Calculated properties

When ZrRh (Cmcm) is calculated with DFT (r2SCAN), the ⟨ε2^inter⟩ (800–2500 nm) is 29.

When Nb3GeC (Cmcm) is calculated with DFT (r2SCAN), the ⟨ε2^inter⟩ (800–2500 nm) is 41.

When Au5MgGe (P4/mmm) is calculated with DFT (r2SCAN), the ⟨ε2^inter⟩ (800–2500 nm) is 36.

When Sn4Cu2La3 (C2/m) is calculated with DFT (r2SCAN), the ⟨ε2^inter⟩ (800–2500 nm) is 24.

When ZnCuPt3 (C2/c) is calculated with DFT (r2SCAN), the ⟨ε2^inter⟩ (800–2500 nm) is 42.

We ran DFT (r2SCAN) on GaVIr2 (I4/mmm) and found that its ⟨ε2^inter⟩ (800–2500 nm) is 27.

We ran DFT (r2SCAN) on Ga2IrZr6 (P-62m) and found that its ⟨ε2^inter⟩ (800–2500 nm) is 33.

We ran DFT (r2SCAN) on Sn2ZnAgCa (I-4m2) and found that its ⟨ε2^inter⟩ (800–2500 nm) is 17.